Computed values

PoI2Br6 (space group C2/c)
functional: r2SCAN+rVV10
⟨q_Bader⟩(Po): 1.62 e
⟨q_Bader⟩(I): 0.24 e
⟨q_Bader⟩(Br): -0.35 e

Ni(NO3)2 (space group Pa-3)
functional: r2SCAN+U
⟨q_Bader⟩(Ni): 1.44 e
⟨q_Bader⟩(N): 0.93 e
⟨q_Bader⟩(O): -0.55 e

intermetallic HfCuGa2 (space group P4/mmm, No. 123)
functional: r2SCAN
⟨q_Bader⟩(Hf): 1.39 e
⟨q_Bader⟩(Cu): -0.48 e
⟨q_Bader⟩(Ga): -0.46 e

intermetallic LaMg3Ag2 (space group P6/mmm, No. 191)
functional: r2SCAN
⟨q_Bader⟩(La): 1.32 e
⟨q_Bader⟩(Mg): 1.14 e
⟨q_Bader⟩(Ag): -2.37 e

radium iridium oxide (Ra3IrO6) (space group C2/m, No. 12)
functional: r2SCAN
⟨q_Bader⟩(Ra): 1.61 e
⟨q_Bader⟩(Ir): 2.29 e
⟨q_Bader⟩(O): -1.19 e

lanthanum yttrium arsenide (LaY2As3) (space group P-3m1, No. 164)
functional: r2SCAN+rVV10
⟨q_Bader⟩(La): 1.65 e
⟨q_Bader⟩(Y): 1.83 e
⟨q_Bader⟩(As): -1.77 e

TiV5C6 (space group C2/m)
functional: r2SCAN
⟨q_Bader⟩(Ti): 1.76 e
⟨q_Bader⟩(V): 1.62 e
⟨q_Bader⟩(C): -1.64 e

intermetallic Y5Ni2In4 (space group Pbam, No. 55)
functional: r2SCAN
⟨q_Bader⟩(Y): 1.49 e
⟨q_Bader⟩(Ni): -1.42 e
⟨q_Bader⟩(In): -1.15 e

Ca3Pd4Ge4 (space group Immm)
functional: r2SCAN
⟨q_Bader⟩(Ca): 1.45 e
⟨q_Bader⟩(Pd): -0.78 e
⟨q_Bader⟩(Ge): -0.30 e

intermetallic Y6Mg5Al (space group Cmmm, No. 65)
functional: r2SCAN
⟨q_Bader⟩(Y): 1.09 e
⟨q_Bader⟩(Mg): -0.80 e
⟨q_Bader⟩(Al): -2.54 e

La10Ga3Ge3 (space group P-62m)
functional: r2SCAN
⟨q_Bader⟩(La): 1.12 e
⟨q_Bader⟩(Ga): -1.80 e
⟨q_Bader⟩(Ge): -1.92 e

intermetallic MgFePt6 (space group P4/mmm, No. 123)
functional: r2SCAN
⟨q_Bader⟩(Mg): 1.66 e
⟨q_Bader⟩(Fe): 1.06 e
⟨q_Bader⟩(Pt): -0.45 e

La4O3N (space group Cmmm, No. 65)
functional: r2SCAN
⟨q_Bader⟩(La): 1.58 e
⟨q_Bader⟩(O): -1.48 e
⟨q_Bader⟩(N): -1.88 e

potassium neptunium vanadium sulfide (K2Np2VS6) (space group C2/m, No. 12)
functional: r2SCAN+rVV10
⟨q_Bader⟩(K): 0.82 e
⟨q_Bader⟩(Np): 2.00 e
⟨q_Bader⟩(V): 1.41 e
⟨q_Bader⟩(S): -1.18 e

potassium magnesium iridium chloride (KMgIrCl6) (space group P-31c, No. 163)
functional: r2SCAN+rVV10
⟨q_Bader⟩(K): 0.88 e
⟨q_Bader⟩(Mg): 1.73 e
⟨q_Bader⟩(Ir): 1.06 e
⟨q_Bader⟩(Cl): -0.61 e

intermetallic V2MnFe (space group P4/mmm, No. 123)
functional: r2SCAN
⟨q_Bader⟩(V): 0.68 e
⟨q_Bader⟩(Mn): -0.56 e
⟨q_Bader⟩(Fe): -0.79 e

Cu2ZnGeSe2S2 (space group Fmm2, No. 42)
functional: r2SCAN
⟨q_Bader⟩(Cu): 0.48 e
⟨q_Bader⟩(Zn): 0.89 e
⟨q_Bader⟩(Ge): 1.16 e
⟨q_Bader⟩(Se): -0.67 e
⟨q_Bader⟩(S): -0.84 e

intermetallic IrAl3 (space group Cmcm, No. 63)
functional: r2SCAN
⟨q_Bader⟩(Ir): -4.39 e
⟨q_Bader⟩(Al): 1.46 e

lithium copper phosphide (Li3CuP3) (space group C2/m, No. 12)
functional: r2SCAN
⟨q_Bader⟩(Li): 0.88 e
⟨q_Bader⟩(Cu): 0.11 e
⟨q_Bader⟩(P): -0.92 e

BaMgAsF (space group P4/nmm, No. 129)
functional: r2SCAN
⟨q_Bader⟩(Ba): 1.57 e
⟨q_Bader⟩(Mg): 1.58 e
⟨q_Bader⟩(As): -2.29 e
⟨q_Bader⟩(F): -0.86 e

SrCa19 (space group P4/mmm)
functional: r2SCAN
⟨q_Bader⟩(Sr): 0.87 e
⟨q_Bader⟩(Ca): -0.03 e

vanadium zinc nitride (V3Zn3N) (space group Fd-3m, No. 227)
functional: r2SCAN
⟨q_Bader⟩(V): 1.01 e
⟨q_Bader⟩(Zn): -0.42 e
⟨q_Bader⟩(N): -1.79 e

scandium manganese copper carbide (Sc2MnCuC) (space group P4/mmm, No. 123)
functional: r2SCAN
⟨q_Bader⟩(Sc): 1.60 e
⟨q_Bader⟩(Mn): 0.32 e
⟨q_Bader⟩(Cu): -1.46 e
⟨q_Bader⟩(C): -2.06 e

intermetallic FeRuPt14 (space group Amm2, No. 38)
functional: r2SCAN
⟨q_Bader⟩(Fe): 1.01 e
⟨q_Bader⟩(Ru): 0.41 e
⟨q_Bader⟩(Pt): -0.10 e